Calculated properties

At the DFT (LDA) level, a (100)-oriented Hf4RuRh3 surface (I4/mmm) (slab thickness = 6.8 Å) shows a density of states N(E) averaged over approximately EF ± 0.2 eV of 0.741 states/eV per atom.